{"formula": "tetragonal CaFeCoC2", "sg": "#119", "xc": "PBEsol", "lowest Γ-point phonon frequency excluding acoustic modes (imaginary reported as negative) [1/cm]": 133.2}
{"formula": "hexagonal Nb6Sn2As", "sg": "#189", "xc": "PET-MAD-S 1.6 (machine-learned potential)", "lowest Γ-point phonon frequency excluding acoustic modes (imaginary reported as negative) [1/cm]": 67.96}
{"formula": "cubic Si3As4", "sg": "#215", "case": "ε_[111] = -3%, uniaxial", "xc": "PET-MAD-S 1.6 (machine-learned potential)", "lowest Γ-point phonon frequency excluding acoustic modes (imaginary reported as negative) [1/cm]": 96.39}
{"formula": "tetragonal Ru4PdGa5", "sg": "#123", "xc": "HSE06", "lowest Γ-point phonon frequency excluding acoustic modes (imaginary reported as negative) [1/cm]": 59.99}